Computed values

clean β-Ga2O3(010) slab, surface Ga atom (bonded to 3 O, and to N of the adsorbate; 0.2 Å below the adsorbate-free surface's top heavy atom) beside reacted trisilylamine (split into H8NSi3 (on Ga and O) and H (on Ga)), coverage 0.73 per nm² by PBEsol ΔSCF on r2SCAN+rVV10 geometries (remark: its lab check passed, but had no case like this; the surface is metastable, as it has a lower form; its calibration, in a metal, may not carry over; other products may be lower) -> Ga 2p3/2 binding energy (referenced to the vacuum level of the adsorbate-free surface, calibrated to one measured line) 1122.99 eV